DFT results

reaction AlH(CH3)2* → AlH(CH3)* + CH3* on Al-terminated RuAl(100) precovered with 1.9 PF3 per nm², in-plane cell area 1.07 nm² by optB88-vdW//rev-vdW-DF2 (remark: the same calculation in rev-vdW-DF2 missed its lab check on clean surfaces' barriers) → reverse activation barrier from the separately adsorbed products 0.36 eV, energy of the transition state relative to the gas-phase reactant -1.39 eV, energy of the transition state less that on the clean surface, both relative to the gas -0.07 eV
CH3CH2I* dissociation to CH2CH2I* and H* on the Mo(110) surface at a Cp precoverage of 2.3 nm⁻², in-plane cell area 1.75 nm² by optB88-vdW//rev-vdW-DF2 (remark: the same calculation in rev-vdW-DF2 missed its lab check on clean surfaces' barriers; an adsorbed state may be short-lived; the saddle is mainly another motion than the bond's breaking; further bonds break past the saddle; the top lies below the separated reactants or products) → reverse activation barrier from the separately adsorbed products -0.02 eV
HCl(ads) → Cl(ads) + H(ads) on Ru(0001) with 6.9 Cl atoms per nm² preadsorbed, in-plane cell area 1.02 nm² by optB88-vdW//rev-vdW-DF2 (remark: the same calculation in rev-vdW-DF2 missed its lab check on clean surfaces' barriers; the saddle is mainly another motion than the bond's breaking) → reverse activation barrier from the separately adsorbed products 0.95 eV